Task: estimate the PBEsol on r2SCAN+rVV10 geometries result for rutile TiO2 with 1 Ti replaced by Mg and 1 oxygen vacancy in a supercell of 8 formula units (lowest arrangement found, (101) film clamped to the lattice of IrO2, space group P1, the ideal rutile cell's axes) (remark: not checked against measurements; for one orientation of the dopants).
Answer: mean Born dynamical charge of magnesium in the a direction 2.39 e, mean Born charge of magnesium in the b direction 2.34 e, average Born effective charge of Mg along the c axis 2.37 e, mean Born dynamical charge of titanium in the a direction 5.70 e, mean Born charge of titanium in the b direction 5.46 e and average Born effective charge of Ti along the c axis 6.43 e

Task: estimate the PBEsol on r2SCAN+rVV10 geometries result for a (111)-oriented rock-salt MgO/CaO superlattice (1 and 1 cation planes in turn, stress-free, space group R-3m, pseudocubic axes a ≤ b ≤ c) (remark: not checked against measurements).
Answer: mean Born dynamical charge of magnesium in the a direction 2.09 e, mean Born charge of magnesium in the b direction 2.09 e, average Born effective charge of Mg along the c axis 2.09 e, mean Born dynamical charge of calcium in the a direction 2.31 e, mean Born charge of calcium in the b direction 2.31 e and average Born effective charge of Ca along the c axis 2.31 e

Task: estimate the PBEsol on r2SCAN+rVV10 geometries result for a (001) superlattice of rock-salt MgO and CaO (3 and 1 cation planes in turn, stress-free, space group P4/mmm, pseudocubic axes a ≤ b) (remark: not checked against measurements).
Answer: mean Born dynamical charge of magnesium in the a direction 2.03 e, mean Born charge of magnesium in the b direction 2.03 e, average Born effective charge of Mg along the c axis 2.04 e, mean Born dynamical charge of calcium in the a direction 2.45 e, mean Born charge of calcium in the b direction 2.45 e and average Born effective charge of Ca along the c axis 2.08 e

Task: estimate the PBEsol on r2SCAN+rVV10 geometries result for rutile TiO2 with 1 Ti replaced by Mg and 1 oxygen vacancy in a supercell of 8 formula units (lowest arrangement found, (110) film at +2% biaxial strain, space group P1, the ideal rutile cell's axes a ≤ b) (remark: not checked against measurements; for one orientation of the dopants).
Answer: mean Born dynamical charge of magnesium in the a direction 2.32 e, mean Born charge of magnesium in the b direction 2.36 e, average Born effective charge of Mg along the c axis 2.40 e, mean Born dynamical charge of titanium in the a direction 5.23 e, mean Born charge of titanium in the b direction 5.44 e and average Born effective charge of Ti along the c axis 6.24 e

Q: What does PBEsol on r2SCAN+rVV10 geometries give for NaCl-type MgO with 1 Be substituted for Mg per 16 formula units ((111) film at 0% biaxial strain, space group R3m, pseudocubic axes a ≤ b ≤ c) (remark: not checked against measurements)?
A: The mean Born dynamical charge of magnesium in the a direction is 1.96 e, the mean Born charge of magnesium in the b direction is 1.96 e, the average Born effective charge of Mg along the c axis is 1.96 e, the mean Born dynamical charge of beryllium in the a direction is 2.04 e, the mean Born charge of beryllium in the b direction is 2.04 e and the average Born effective charge of Be along the c axis is 2.04 e.